PBEsol on rescaled r²SCAN geometries run on ditungsten nitride [I4₁/amd], freestanding NW (wire axis ∥ [001], D = 0.48 nm), W₈N₄ per period, 12 atoms in total (remark: functionals differ widely on its moments) finished: calculated band gap = 0.05 eV
optB88-vdW//rev-vdW-DF2 run on RhOCp adsorbed on Rh(100) (remark: the same calculation in rev-vdW-DF2 missed its lab check; a bond is so stretched that an adsorbate may be little more than its pieces) finished: formation energy (against Rh(s), CH4(g), H2O(g) and H2(g)) = 4.61 eV
HSE06+rVV10 on r²SCAN+rVV10 geometries run on Nb adatom on a free-standing 1H-MoSe₂ monolayer with two neighbouring V_Se2 column vacancies, top and bottom Se missing in each (remark: the same calculation in r2SCAN+rVV10 missed its lab check; at its deepest site the atom has taken the place of one Mo, which it pushed off) finished: binding energy (at its deepest site, against the free atom, positive if bound) = 6.80 eV, energy relative to an adatom on the pristine sheet (at its deepest site) = -4.53 eV
HSE06-D3(BJ) on r²SCAN+rVV10 geometries run on bilayer of α-In2Se3-type In2S3 (fourfold side up) on α-In2Se3-type In2S3 (fourfold side down) midway between AbBcA BaCcB and AbBcA CbAaC stacking, -2% in-plane biaxial strain, sites labeled bottom to top, uppercase for anions and lowercase for cations (remark: not checked against measurements; a layer's own planes slip at some shifts, so it may keep its form only by symmetry; sensitive to the layer spacing, which this method didn't relax) finished: energy relative to AbBcA BaCcB stacking = 26.22 meV per unit cell
r²SCAN+rVV10//rev-vdW-DF2 run on bond-breaking step that turns adsorbed CHCOH into adsorbed CHCO plus hydrogen adatom on Al/Ru-terminated RuAl(110) (remark: not checked against measurements; the slab's lower magnetic state isn't used) finished: reaction energy (each species adsorbed separately) = -0.50 eV
r²SCAN+rVV10 on rescaled r²SCAN geometries run on pentatitanium trisilicide [P6₃/mcm], interstitial S (Sᵢ), p(S₂) = 1 bar, compound formation neglected (remark: not checked against measurements; beyond the dilute limit, so only a formal value) finished: log10 of the solubility in S atoms per host atom (100 °C) = 47.2, log10 of the solubility in S atoms per host atom (400 °C) = 23.5, log10 of the solubility in S atoms per host atom (800 °C) = 12.6
harmonic transition-state theory on rev-vdW-DF2 run on the reaction HCl* → Cl* + H* on Si-terminated PtSi(011) (axes b < a < c) precovered with 6.3 Cl per nm², 1.58 nm² cell (remark: this method missed its lab check on clean surfaces' barriers; the layer rearranges into a higher form than its reference, and a lower one may exist; the surface itself rearranges) finished: log10 of the backward rate constant in s⁻¹ (300 °C, per site at unit coverages) = 6.9
ωB97M-V/SMD//B3LYP-D4 run on the aqueous cleavage of the Si-O bond of SiF3-OAl(OH)3⁻ (a cluster model of a silicate of Al) by OH⁻, 3 further explicit waters, etchant at 1 mol/L, associative path (remark: this method missed its lab check; continuum solvation is poor at so high a charge; includes the metal's uptake of water; the metal may hold too few waters; forms with a further bridge, which can be much lower, were left out) finished: Gibbs energy of the reactant complex relative to the separated reactants (25 °C) = 16.0 kJ/mol, Gibbs energy of the first intermediate relative to the separated reactants (adduct, 25 °C) = 41.4 kJ/mol, Gibbs energy of the second intermediate relative to the separated reactants (adduct, 25 °C) = -42.0 kJ/mol, Gibbs energy of the third transition state relative to the separated reactants (2 H transfers, 25 °C) = 23.6 kJ/mol, Gibbs energy of the third intermediate relative to the separated reactants (adduct, 25 °C) = 2.2 kJ/mol, Gibbs energy of the fourth transition state relative to the separated reactants (Si-O forms, 25 °C) = 24.5 kJ/mol
r²SCAN ΔSCF on HSE06 geometries run on a-Hf₀.₅Zr₀.₅O₂/a-SiO₂ stack, Hf atom (bonded to 6 O at 1.97 to 2.17 Å; 4.0 Å from the defect's centre; 3.3 Å into the amorphous Hf0.5Zr0.5O2 from the interface) at interstitial H (charge -1; 3.0 Å into the amorphous Hf0.5Zr0.5O2 from the interface) in a stack (remark: atoms' shifts narrowly missed their lab check; one small model of the interface; the frozen core made Hf's shifts 21% too large in test molecules) finished: core-level Hf 4f binding-energy shift (relative to the same atom without the defect) = -0.11 eV
r²SCAN ΔSCF run on rhombohedral lanthanum aluminum oxide [R-3c], N-Ca pair (NO–CaLa), charge +2, atom: Al with 5 O at 1.73 to 2.10 Å and 1 N at 1.84 Å, 1.8 Å from the defect (remark: such values missed their lab check, which had only other elements) finished: core-level Al 2p binding-energy shift (relative to the perfect crystal) = 0.21 eV, initial-state part of the Al 2p shift (relative to the perfect crystal) = 0.21 eV, final-state (screening) part of the Al 2p shift (relative to the perfect crystal) = 0.00 eV
HSE06 ΔSCF on r²SCAN+rVV10 geometries run on ZnO(0001) (wurtzite, hydroxylated, 5.6 bridging OH/nm²), C atom (in C2H5OZn; bonded to 2 H, O and C) of the adsorbed product of the step O-ZnEt* + N2O → O-Zn(OEt)* + N2 (earlier: ZnEt2 binds at O-H and loses Et as C2H6), areal coverage of 0.92 per square nanometer (remark: its lab check passed, but had no case like this; the slab has an unscreened polarization field; the slab's own field lowers the top's lines by roughly 0.2 eV against the substrate's; the product may have lower forms) finished: core-level C 1s binding energy (from the vacuum level of the adsorbate-free surface, calibrated to one measured line) = 289.31 eV
RPBE//rev-vdW-DF2 run on reaction Cu(hfac)(cod)* → Cu(CF3C(O)CC(CF3)O)(cod)* + H* on Al-terminated θ-CuAl2(001) precovered with 13.7 H per nm², 1.83 nm² cell, cod: 1,5-cyclooctadiene, hfac: hexafluoroacetylacetonate (remark: the surface itself rearranges; the layer rearranges into a higher form than its reference, and a lower one may exist; may include a further rebuilding of the surface; the clean surface was searched harder than the layer; it binds differently on the clean surface) finished: energy of the transition state less that on the clean surface, both relative to the gas = 2.00 eV